r²SCAN run on HfZr2C (Fddd) finished: mass density = 8.13 g/cm^3, formation energy ΔE_cp relative to the most competing phases = 129 meV atom⁻¹, cohesive energy of the solid = 6.78 eV/atom, total DOS at the Fermi energy = 0.48 per eV per atom
r2SCAN+rVV10 run on AlBSF4 (C2), no spin finished: mass density = 2.73 g/cm^3, cohesive energy of the solid = 5.21 eV/atom
r2SCAN+rVV10 run on La2Pu3 (I4/mmm, no. 139) finished: mass density = 12.13 g/cm^3, formation energy ΔE_cp relative to the most competing phases = 22 meV atom⁻¹, cohesive energy of the solid = 3.89 eV/atom, total DOS at the Fermi energy = 1.64 per eV per atom
r2SCAN+U run on LiMnRhO4 (P4122, no. 91) finished: mass density = 5.29 g/cm^3, formation energy ΔE_cp relative to the most competing phases = -28 meV atom⁻¹
r²SCAN run on K4BN2Cl (Fdd2) finished: mass density = 1.80 g/cm^3, formation energy ΔE_cp relative to the most competing phases = 55 meV atom⁻¹, cohesive energy of the solid = 3.49 eV/atom
r²SCAN run on Nb7C2 (P21, no. 4) finished: mass density = 7.90 g/cm^3, formation energy ΔE_cp relative to the most competing phases = 150 meV atom⁻¹, cohesive energy of the solid = 6.94 eV/atom, total DOS at the Fermi energy = 0.68 per eV per atom
r²SCAN run on BaCaS2 (Pnma, no. 62) finished: mass density = 3.52 g/cm^3, formation energy ΔE_cp relative to the most competing phases = 76 meV atom⁻¹, cohesive energy of the solid = 4.87 eV/atom
r2SCAN+U run on Co3(AsO4)2 (P-1, no. 2) finished: mass density = 4.76 g/cm^3, formation energy ΔE_cp relative to the most competing phases = 23 meV atom⁻¹ [expt.: Co3(AsO4)2 (P21/c): density 5.2 g/cm³ (single crystal, X-ray density, X-ray diffraction)]
r2SCAN+rVV10 run on Cr3BS6 (R-3, no. 148) finished: mass density = 3.54 g/cm^3, cohesive energy of the solid = 4.49 eV/atom
r2SCAN+U+rVV10 run on Co2HfSnO6 (Pmn21, no. 31) finished: mass density = 7.09 g/cm^3, formation energy ΔE_cp relative to the most competing phases = 38 meV atom⁻¹
r2SCAN+U run on Al2V3O6 (Fddd) finished: mass density = 4.69 g/cm^3, formation energy ΔE_cp relative to the most competing phases = 156 meV atom⁻¹
r2SCAN+rVV10 run on Ti2Ni3Bi3 (P3112, no. 151) finished: mass density = 9.66 g/cm^3, formation energy ΔE_cp relative to the most competing phases = 60 meV atom⁻¹, cohesive energy of the solid = 4.28 eV/atom, total DOS at the Fermi energy = 0.55 per eV per atom
r2SCAN+U run on CuMgGeVO6 (P-1, no. 2) finished: mass density = 4.66 g/cm^3
r²SCAN run on Zn3Fe2GeS8 (Aem2, no. 39) finished: mass density = 3.60 g/cm^3, formation energy ΔE_cp relative to the most competing phases = 41 meV atom⁻¹, cohesive energy of the solid = 3.61 eV/atom
r²SCAN run on SiAs2Se5 (P-1, no. 2) finished: mass density = 4.08 g/cm^3, formation energy ΔE_cp relative to the most competing phases = 9 meV atom⁻¹, cohesive energy of the solid = 3.16 eV/atom
r²SCAN run on MgAlVO4 (Imma) finished: mass density = 3.92 g/cm^3, formation energy ΔE_cp relative to the most competing phases = 22 meV atom⁻¹, cohesive energy of the solid = 6.04 eV/atom
r2SCAN+U run on CaNiScO4 (P21/c, no. 14) finished: mass density = 4.52 g/cm^3, formation energy ΔE_cp relative to the most competing phases = 47 meV atom⁻¹
r2SCAN+rVV10 run on Hg2GeBi4 (P3m1, no. 156) finished: mass density = 9.95 g/cm^3, formation energy ΔE_cp relative to the most competing phases = 42 meV atom⁻¹, cohesive energy of the solid = 2.21 eV/atom, total DOS at the Fermi energy = 0.18 per eV per atom
r²SCAN run on NbV4Ga3 (P4/mmm, no. 123) finished: mass density = 7.06 g/cm^3, formation energy ΔE_cp relative to the most competing phases = 54 meV atom⁻¹, cohesive energy of the solid = 4.47 eV/atom, total DOS at the Fermi energy = 0.66 per eV per atom
r²SCAN run on Zr2Fe12P7 (P-6, no. 174) finished: mass density = 7.21 g/cm^3, cohesive energy of the solid = 4.89 eV/atom, total DOS at the Fermi energy = 0.26 per eV per atom
r2SCAN+U run on Ni3ZrO5 (P4/mmm, no. 123) finished: mass density = 6.58 g/cm^3, formation energy ΔE_cp relative to the most competing phases = 372 meV atom⁻¹, total DOS at the Fermi energy = 0.40 per eV per atom
r²SCAN run on MoCo (Cmme, no. 67) finished: mass density = 9.48 g/cm^3, formation energy ΔE_cp relative to the most competing phases = 172 meV atom⁻¹, cohesive energy of the solid = 5.01 eV/atom, total DOS at the Fermi energy = 0.96 per eV per atom
r²SCAN run on Ti3FeCo4B2 (P4/mbm, no. 127) finished: mass density = 7.05 g/cm^3, formation energy ΔE_cp relative to the most competing phases = 73 meV atom⁻¹, cohesive energy of the solid = 5.47 eV/atom, total DOS at the Fermi energy = 0.40 per eV per atom
r²SCAN run on Ru2CuSn (Pm, no. 6) finished: mass density = 10.88 g/cm^3, formation energy ΔE_cp relative to the most competing phases = 85 meV atom⁻¹, cohesive energy of the solid = 4.91 eV/atom, total DOS at the Fermi energy = 0.48 per eV per atom
r²SCAN run on BaCa2MnPHF4 (R3m) finished: mass density = 3.65 g/cm^3, cohesive energy of the solid = 4.63 eV/atom
r2SCAN+rVV10 run on CsInTe2 (C2/c, no. 15) finished: mass density = 4.87 g/cm^3, formation energy ΔE_cp relative to the most competing phases = -66 meV atom⁻¹, cohesive energy of the solid = 3.02 eV/atom
r²SCAN run on RbSr2AsI2 (R-3m, no. 166) finished: mass density = 4.09 g/cm^3, formation energy ΔE_cp relative to the most competing phases = 26 meV atom⁻¹, cohesive energy of the solid = 3.31 eV/atom
r2SCAN+U run on As2O3 (R3m) finished: mass density = 3.53 g/cm^3 [expt.: As2O3 (amorphous): density 3.704 g/cm³]
r2SCAN+rVV10 run on Ni2SiTe4 (R3m, no. 160) finished: mass density = 6.97 g/cm^3, formation energy ΔE_cp relative to the most competing phases = 74 meV atom⁻¹, cohesive energy of the solid = 3.69 eV/atom, total DOS at the Fermi energy = 0.45 per eV per atom
r²SCAN run on WMo3N6 (P6322, no. 182) finished: mass density = 8.42 g/cm^3, formation energy ΔE_cp relative to the most competing phases = 27 meV atom⁻¹, cohesive energy of the solid = 5.87 eV/atom, total DOS at the Fermi energy = 0.06 per eV per atom
r²SCAN run on ZnHf2O5 (P63/mmc, no. 194) finished: mass density = 7.80 g/cm^3, formation energy ΔE_cp relative to the most competing phases = 276 meV atom⁻¹, cohesive energy of the solid = 6.53 eV/atom
r²SCAN run on Y2Zn2TaN5 (P1, no. 1) finished: mass density = 6.94 g/cm^3, formation energy ΔE_cp relative to the most competing phases = 40 meV atom⁻¹, cohesive energy of the solid = 5.47 eV/atom